First-principles data

Q: What does HSE06 give for Br₆Cs₂MnSr (P-3m1)?
A: The atomic volume is 40.1 Å³/atom.

Q: What does r2SCAN give for Au₅Sc (P4/mmm)?
A: The mean density of states in a window of roughly ±0.2 eV centred on EF is 0.359 states/eV per atom, the ħω_p (directional average) is 5.449 eV, the in-plane Drude plasma frequency is 5.705 eV, the intraband plasma frequency ωp (E ∥ c) is 4.897 eV, the direction-averaged ρλ is 12.83 10⁻¹⁶ Ω m² and the ρλ figure of merit for basal-plane transport is 12.39 10⁻¹⁶ Ω m².

Q: What does r2SCAN give for CuTa₂W₂ (C2/m)?
A: The mean density of states in a window of roughly ±0.2 eV centred on EF is 0.801 states/eV per atom.

Task: estimate the PET-OMat-S (machine-learned potential) result for AlGa₃P₃Sb (R3m) (remark: without LO-TO splitting).
Answer: maximum zone-center phonon frequency (no LO-TO splitting) 401 cm-1

Task: estimate the Tersoff (force field) result for OZn (P6₃mc) (biaxial ε∥ = -1%, (11-20) plane).
Answer: atomic volume 11.7 Å³/atom

Task: estimate the MACE-MPA-0 (machine-learned potential) result for La₂O₆SrTi (C2/m) (remark: without LO-TO splitting).
Answer: maximum zone-center phonon frequency (no LO-TO splitting) 646 cm-1

Q: What does PET-OMAD-S (machine-learned potential) give for GaNbPt (F-43m) (remark: without LO-TO splitting)?
A: The maximum zone-center phonon frequency (no LO-TO splitting) is 212 cm-1.

Task: estimate the MS-PBEl result for Al₄RuZr₅ (P4/mmm) (remark: doubtful: it includes the strain energy of another functional's geometry).
Answer: ΔEf -0.46 eV/atom

Task: estimate the MACE-MPA-0 (machine-learned potential) result for Al₂Ba₃O₉Zr (P-3m1).
Answer: bulk modulus B0 132 GPa

Task: estimate the r2SCAN result for LiNbSO6 (R3).
Answer: electron effective mass m* 0.91 m₀

Task: estimate the LDA result for Al₃BiInP₃ (P3m1).
Answer: ΔEf -0.26 eV/atom

Q: What does HSE06 give for CaMgN₂Rh₂ (Fmmm)?
A: The atomic volume is 14.4 Å³/atom.

Q: What does rev-vdW-DF2 give for NTaV₂ (C2/m)?
A: The mean density of states in a window of roughly ±0.2 eV centred on EF is 0.608 states/eV per atom and the mean magnitude of the group velocity on the Fermi surface is 3.124 10⁵ m/s.

Q: What does HSE06 give for Be4SeS3 (Amm2)?
A: The calculated Eg is 3.91 eV.

Task: estimate the rev-vdW-DF2 result for Au3N (Pm-3m).
Answer: atomic volume 19.8 Å³/atom

Task: estimate the MACE-MPA-0+D3(BJ) (machine-learned potential) result for As₂BaHfO₈ (P-3).
Answer: atomic volume 15.5 Å³/atom

Q: What does r2SCAN give for LaTi3 (P-6m2)?
A: The ρ0λ along c is 24.30 10⁻¹⁶ Ω m².

Q: What does TPSSh give for PbTi2O5 (Pmmn)?
A: The calculated minimum direct band gap is 3.456 eV.

Q: What does PBEsol+DMFT give for Ba₂CoNZn (P4/mmm)?
A: The largest lasting magnetic moment of any d shell in the paramagnetic regime is 0.313 μ_B, the maximum equal-time d-shell moment is 1.507 μ_B and the ratio of the quasiparticle effective mass to the band mass is 1.310.

Q: What does WC give for CsPbI3 (I4/mcm)?
A: The calculated minimum direct band gap is 1.464 eV.

Q: What does HSE06 give for RbAlPH (P63mc)?
A: The a is 3.969 Å, the lattice constant c is 12.77 Å, the mass density is 2.753 g/cm^3, the avg. NN distance rNN is 2.107 Å, the shortest center-to-vertex distance in the Al coordination polyhedron is 1.660 Å and the longest Al bond length in the first coordination shell is 1.660 Å.

Q: What does PET-OMAD-S (machine-learned potential) give for TaV2C2 (R-3m)?
A: The GH is 113.2 GPa, the isotropic Young's modulus in the Voigt–Reuss–Hill (VRH) scheme is 293.1 GPa, the elastic modulus C11 is 439.8 GPa, the elastic modulus C12 is 118.8 GPa, the elastic modulus C13 is 153.2 GPa and the elastic modulus C33 is 411.3 GPa.

Task: estimate the r2SCAN result for In₂LaPd₄ (I4/mmm).
Answer: phonon resistivity ρph perpendicular to c at T = 300 K 15.21 micro-ohm cm, phonon-limited electrical resistivity ρc at 300 K 16.95 micro-ohm cm, electron-phonon mass enhancement parameter λ 0.381 and electron mean free path at 300 K 9.079 nm

Q: What does HSE12 give for TiS2 (C2/m) (on the lattice of ZrS2)?
A: The calculated minimum direct band gap is 1.341 eV.

Q: What does r2SCAN+rVV10 give for AsCuNi (F-43m)?
A: The ΔEf is -0.09 eV/atom.

Q: What does PBEsol give for Mo₃W (P4/nmm) (remark: doubtful)?
A: The mean density of states in a window of roughly ±0.2 eV centred on EF is 0.523 states/eV per atom.

Q: What does PET-OMat-S (machine-learned potential) give for TiIrCoGe (I-4m2)?
A: The atomic volume is 13.6 Å³/atom.

Q: What does MACE-MPA-0 (machine-learned potential) give for Ni₂PdPt (P4/mmm)?
A: The atomic volume is 13.3 Å³/atom.

Task: estimate the rSCAN result for Sn₆Zr (Fm-3m).
Answer: calculated Eg 0.00 eV

Q: What does HSE06 give for C₃Hf₄N (Cmmm)?
A: The mean density of states in a window of roughly ±0.2 eV centred on EF is 0.127 states/eV per atom.

Task: estimate the SevenNet-l3i5 (machine-learned potential) result for CrH₂Ti₂ (I4/mmm).
Answer: GH 44.32 GPa, isotropic Young's modulus in the Voigt–Reuss–Hill (VRH) scheme 120.1 GPa, elastic modulus C11 258.8 GPa, elastic modulus C12 146.6 GPa, elastic modulus C13 142.6 GPa and elastic modulus C33 121.1 GPa

Task: estimate the HSE06 result for F₆InNaSn (P312).
Answer: lowest optical phonon frequency at Γ (imaginary shown as negative) 48.18 cm-1